Computed values

formula  symmetry  case  method  remark  result
NbSiC2  Pmn21, No. 31  (100) surface, 4.8-Å-thick slab  DFT-r2SCAN  -  mean nearest-neighbor separation 1.891 Å; vertical distance between the film's topmost and bottommost nuclei 3.299 Å; shortest nearest-neighbor distance 1.826 Å
CoPtNi3  R3m, No. 160  (11-20) surface, 5.1-Å-thick slab  DFT-PBEsol  -  mean nearest-neighbor separation 2.372 Å; vertical distance between the film's topmost and bottommost nuclei 4.100 Å; shortest nearest-neighbor distance 2.299 Å
TiSn2S6  R-3, No. 148  2D form, 2 layers thick  HSE06+D3  doubtful: the cells may differ in a second way, such as a distortion that only some of them made, so their differences needn't come from the stated change  mean nearest-neighbor separation 2.460 Å
Cs2PdS2  Cmc21, No. 36  (100) surface, 3.7-Å-thick slab  DFT-r2SCAN  -  mean nearest-neighbor separation 2.673 Å; vertical distance between the film's topmost and bottommost nuclei 2.817 Å; shortest nearest-neighbor distance 2.169 Å
CaZrIr2  P4/mmm  (110) surface, 9.1 Å film  DFT-r2SCAN  -  mean nearest-neighbor separation 2.785 Å; vertical distance between the film's topmost and bottommost nuclei 7.605 Å; shortest nearest-neighbor distance 2.645 Å
SrPtIn  P213, No. 198  (001) surface, 10.5-Å-thick slab  DFT-r2SCAN  -  mean nearest-neighbor separation 2.757 Å; vertical distance between the film's topmost and bottommost nuclei 9.220 Å; shortest nearest-neighbor distance 2.582 Å
BaCuSbSe3  P21/m  (010) surface, 4.1 Å film  DFT-HSE06  -  mean nearest-neighbor separation 2.547 Å; vertical distance between the film's topmost and bottommost nuclei 2.351 Å; shortest nearest-neighbor distance 2.384 Å
Rb2LiVS4  Fddd, No. 70  (010) surface, 9.8-Å-thick slab  DFT-HSE06  -  mean nearest-neighbor separation 2.442 Å; vertical distance between the film's topmost and bottommost nuclei 8.886 Å; shortest nearest-neighbor distance 2.115 Å
YScIn2N4  P4mm, No. 99  (110) surface, 7.0-Å-thick slab  DFT-HSE06  -  mean nearest-neighbor separation 2.246 Å; vertical distance between the film's topmost and bottommost nuclei 4.816 Å; shortest nearest-neighbor distance 2.174 Å
Ba2CoN2  -  film with its surfaces parallel to the (001) planes, thickness: approx. 13 Å, indexing: ordered cell, substitution: P for outermost N  DFT-PBEsol  -  mean nearest-neighbor separation 2.245 Å; vertical distance between the top and bottom atoms 11.49 Å; shortest interatomic distance between a substituted site and the remainder of the film 2.118 Å
In2NAs  Pmc21, No. 26  (110) surface, 16.9-Å-thick slab  DFT-r2SCAN  -  mean nearest-neighbor separation 2.263 Å; vertical distance between the film's topmost and bottommost nuclei 15.72 Å; shortest nearest-neighbor distance 2.035 Å
CsMnBr3  P63/mmc  (10-10) surface, 13.1 Å film  DFT-HSE06  not the ground state  mean nearest-neighbor separation 2.902 Å; vertical distance between the film's topmost and bottommost nuclei 11.01 Å; shortest nearest-neighbor distance 2.667 Å
VMo4  C2/m, No. 12  (001) surface, 10.7-Å-thick slab  DFT-r2SCAN  -  mean nearest-neighbor separation 2.564 Å; vertical distance between the film's topmost and bottommost nuclei 9.616 Å; shortest nearest-neighbor distance 2.436 Å
MnPtAl  P63/mmc, No. 194  (11-20) surface, 6.4-Å-thick slab  DFT-PBEsol  -  mean nearest-neighbor separation 2.530 Å; vertical distance between the film's topmost and bottommost nuclei 4.535 Å; shortest nearest-neighbor distance 2.416 Å
MgSc3Au2  P4/mmm  (110) surface, 9.7 Å film  DFT-r2SCAN  -  mean nearest-neighbor separation 2.835 Å; vertical distance between the film's topmost and bottommost nuclei 7.516 Å; shortest nearest-neighbor distance 2.739 Å
LiSbO3  R-3c  (11-20) surface, 7.8 Å film  DFT-HSE06  -  mean nearest-neighbor separation 1.897 Å; vertical distance between the film's topmost and bottommost nuclei 7.296 Å; shortest nearest-neighbor distance 1.818 Å